Calculated properties

At the hybrid DFT (HSE06) level, N on O's site in wurtzite ZnO in P63mc (charge 0, spin 1/2, about Cs symmetry, nucleus: Zn with 3 O at 1.96 to 1.98 Å and 1 N at 2.01 Å, 2.01 Å from the atom with the most spin) (remark: its structure isn't quite that of the measured centre; the isotropic part lacks core polarization) shows a zinc-67 hyperfine interaction along the principal axis of weakest coupling of -5.18 MHz, an intermediate-magnitude principal value of the ⁶⁷Zn hyperfine tensor of -9.19 MHz and a ⁶⁷Zn A-tensor principal value (largest by magnitude) of 13.8 MHz.
According to hybrid DFT (HSE06), a complex of a Sn substitutional on In and Zn on the Ga site in InGaZnO4 in No. 10 (Ga and Zn ordered in rows, charge +1, spin 1/2, on the In site with 6 O at a mean 2.19 Å, about Cs symmetry, nucleus: Zn with 4 O at 1.97 Å, part of the defect, 2.52 Å from the atom with the most spin) (remark: the isotropic part lacks core polarization) has a zinc-67 hyperfine interaction along the principal axis of weakest coupling of -15.0 MHz, an intermediate-magnitude principal value of the ⁶⁷Zn hyperfine tensor of -20.8 MHz and a ⁶⁷Zn A-tensor principal value (largest by magnitude) of -21.4 MHz.